Calculated properties

compound & symmetry & system & method & remark & result \\
\hline
B$_{3}$AlNAs$_{3}$ & Amm2, orthorhombic & - & MACE-MPA-0 (machine-learned potential) & - & bulk modulus K 137 GPa \\
VTi$_{2}$Ge$_{2}$ & P4/mbm, tetragonal & (100) facet, 6.5-Å-thick slab & BEEF-vdW & - & DOS within ~0.2 eV of E$_{F}$ 0.848 states/eV per atom; spin polarization ratio near the Fermi energy -4.82 %; highest spin magnetic moment among all atomic sites 1.679 μB \\
MoNbS$_{4}$ & Pmmn, orthorhombic & freestanding sheet, 2 ML & MS-PBEl & - & DOS within ~0.2 eV of E$_{F}$ 0.436 states/eV per atom \\
CoZrHfSi$_{2}$ & C2/m, monoclinic & neutral C in an interstitial position (C$_{i}$), periodic cell with 30 atoms & PBEsol & - & DOS within ~0.4 eV of E$_{F}$ 0.554 states/eV per atom \\
SnGa$_{2}$Co$_{2}$ & P-3m1, trigonal & neutral vacant Ga site (VGa), periodic cell with 30 atoms & HSE06 & - & DOS within ~0.4 eV of E$_{F}$ 0.215 states/eV per atom; spin polarization ratio near the Fermi energy -17.90 % \\
mercury tetraborate (HgB$_{4}$O$_{7}$) & Pmn2$_{1}$, orthorhombic & neutral vacant Hg site (VHg), periodic cell with 48 atoms & HSE06 & - & theoretical largest energy gap near the Fermi level 4.362 eV; theoretical E$_{gap}$ (HOMO-LUMO) 1.327 eV; net magnetic moment of the simulation cell (spin only) 2 μB; highest spin magnetic moment among all atomic sites 0.394 μB \\
IrYCa & - & film, in (110) orientation,, around 7 angstroms thick, outermost calcium swapped out for lanthanum & LDA & - & DOS within ~0.2 eV of E$_{F}$ 1.159 states/eV per atom \\
rhombohedral LaAgAl$_{4}$Ge$_{2}$ & R-3m & - & PET-OMat-S (machine-learned potential) & without LO-TO splitting & top zone-centre optical mode 267 cm-1 \\